Simulation summary

| Crystal | System | Method | Remark | Energy of the transition state with respect to the separated reactants (free molecule and glass) [eV] | ΔE‡ relative to the molecule's lowest minimum beside the bond [eV] |
|---|---|---|---|---|---|
| glassy SrTiO3 | reaction Ti-O + H2 → Ti-H + H-O of one molecule with one Ti-O bond, at one 1.8 Å bond picked as typical, with the attacked Ti bonded to 4 O, and the leaving O to 1 Ti and 4 Sr at angles of 83°, 86°, 106° and 120° to the bond | rev-vdW-DF2 on r²SCAN+rVV10 geometries | barely checked against measurements; a learned potential made the glass; other bonds change too; probably about 0.2 eV too low, to judge by coupled cluster on molecules; the search is unsure in glasses with a metal; reducing the cations instead may be far more favourable; the attacked bond doesn't fully break | 1.87 | 1.96 |